How well do first-principles methods describe zinc-blende GaAs (F-43m)?

Band gap: calculated: r2SCAN meta-GGA 0.95 eV; B3LYP, on the r2SCAN structure 1.44 eV; DFT-LDA 0.45 eV; G₀W₀@r2SCAN 1.47 eV; G0W0 with spin-orbit coupling 1.46 eV; mBJ 1.21 eV; GW (G₀W₀@PBEsol) 1.26 eV; DFT (PBEsol) 0.42 eV; vdW-DF3-opt2 0.19 eV; HSE06 hybrid DFT 1.36 eV; GW (G₀W₀@r2SCAN) 1.45 eV; GW (G₀W₀@LDA) 0.98 eV; PBE0 1.84 eV; GW (G₀W₀@PBE) 0.99 eV | expt.: 1.43 eV (zincblende); 1.42 eV (300 K); 1.42 eV (sphalerite, 298 K); 1.4 eV (300 K)
Formation energy: calculated: PBE+D3 -0.311 eV/atom; DFT (PBE) -0.349 eV/atom; WC -0.328 eV/atom; DFT (PBEsol) -0.316 eV/atom; MACE-MPA-0 (machine-learned potential) -0.351 eV/atom; vdW-DF-C09 -0.32 eV/atom; MACE-MPA-0+D3(BJ) (machine-learned potential) -0.319 eV/atom; PBE+SOC -0.362 eV/atom; vdW-DF-cx -0.315 eV/atom; PBE0 -0.463 eV/atom; SCAN -0.38 eV/atom; PET-OMat (a learned potential that was trained on PBE), at its own relaxed structure and not DFT's -0.331 eV/atom; HSE06 hybrid DFT -0.451 eV/atom; DFT-LDA -0.323 eV/atom | expt.: -71 kJ/mol, or -0.368 eV/atom (formation enthalpy, 298 K)
Debye temperature: calculated: DFT (PBE) 323.2 K; r2SCAN+rVV10 348 K; DFT-LDA 341.6 K; vdW-DF-cx 328 K; HSE06 hybrid DFT 350 K; optB86b-vdW 325 K; BLYP 313 K; GFN1-xTB (tight binding) 278.8 K; revPBE 310.7 K; DFT (PBEsol) 332.5 K; MS2 339.6 K; r2SCAN meta-GGA 348.1 K; PBE0 352 K; PET-OMat-S+D3(BJ) (machine-learned potential) 318.7 K | expt.: 344 K (0 K); 340 K (zincblende); 348 K (zinc blende, from elastic constants)
Thermal expansion at 300 K: calculated: PET-OMAD-S (machine-learned potential) 6.388 10⁻⁶/K; r2SCAN meta-GGA 6.4 10⁻⁶/K; r2SCAN, quasi-harmonic to first order 6.4 10⁻⁶/K; PBEsol, quasi-harmonic to first order 6.3 10⁻⁶/K; DFT (PBEsol) 6.126 10⁻⁶/K | expt.: 5.9 10⁻⁶/K (cubic); 6.03 10⁻⁶/K (300 K); 6 10⁻⁶/K (298 K)
C11: calculated: B3LYP 106 GPa; PBE0 119 GPa; HSE06 hybrid DFT 117 GPa; RPBE 92.5 GPa; MS2 115.6 GPa; DFT (PBEsol) 109.4 GPa; revTPSS 106 GPa; OFR2 116 GPa; DFT (PBE) 99.32 GPa; BEEF-vdW 93.1 GPa; SCAN 117 GPa; optB86b-vdW 103 GPa; revPBE+D3(BJ) 109.1 GPa; bond-order (force field) 118.2 GPa | expt.: 118.77 GPa (zincblende, single crystal, 298 K, adiabatic); 118.8 GPa (single crystal, 298 K, adiabatic); 122.1 GPa (298 K); 119 GPa (zincblende, 300 K, recommended value)
C12: calculated: r2SCAN meta-GGA 50.73 GPa; DFT-LDA 53.25 GPa; MACE-MPA-0 (machine-learned potential) 50.91 GPa; PBE0 51 GPa; OFR2 52.7 GPa; HSE06+D3 57 GPa; PBE+rVV10L 44.95 GPa; AM05 46.9 GPa; DFT (PBE) 41.73 GPa; HSE06 hybrid DFT 50 GPa; Tersoff (force field) 48.31 GPa; LAK 44.88 GPa; DFT (PBEsol) 49.39 GPa; PBEsol+D3(BJ) 51.82 GPa | expt.: 53.8 GPa (zinc blende, 300 K); 53.76 GPa (300 K)